Simulation summary

With G0W0 with spin-orbit coupling, we obtain for CdAlSbTe (Pmn21) a computed bandgap energy of 1.83 eV.
With DFT (r2SCAN), we obtain for Nd2Fe15Co2 (R-3m) a mean atomic volume of 14.1 Å³ per atom.
With DFT (r2SCAN), we obtain for a (310) slab of Th3P4-type La3Te4 an E_surf of 0.55 J/m^2.
Calculations on a neutral O vacancy in Li4CdO3 (R-3m) with DFT (r2SCAN) yield a ΔM_tot per vacancy of 0.00 μB.
Calculations on Al2SbP (P-4m2) with DD-r²SCANH with spin-orbit coupling yield a computed bandgap energy of 1.27 eV.
With r²SCAN+D4, we obtain for Nb3SeS3 (P6_3/m) an enthalpy of formation of -1.22 eV atom⁻¹.
With r²SCAN+rVV10, we obtain for Sr3As4 (Fdd2) an enthalpy of formation of -1.16 eV atom⁻¹.
Calculations on the (001) surface of MgSbF5 (Pnma) with DFT (r2SCAN) yield an ionization potential (IP) of 7.62 eV.
Calculations on KPt2Te3 (R-3m) with r²SCAN+rVV10 yield a computed bandgap energy of 0.54 eV.
Calculations on AgC6F5 (Cmcm) with r²SCAN+rVV10 yield a volumetric mass density of 3.04 g/cm3, an E_hull (compound itself excluded from the hull) of 391 meV atom⁻¹ and an energy of cohesion of 5.14 eV atom⁻¹.
With r²SCAN+rVV10, we obtain for a (010) slab of Al5Sb3Te3 (Pmm2) an E_surf of 0.71 J/m^2.
With DFT (r2SCAN), we obtain for Nb5W4 (I4/mmm) a volumetric mass density of 13.06 g/cm3, an E_hull (compound itself excluded from the hull) of 14 meV atom⁻¹, an energy of cohesion of 7.15 eV atom⁻¹ and a total density of states (TDOS) at E_F of 0.70 per eV per atom.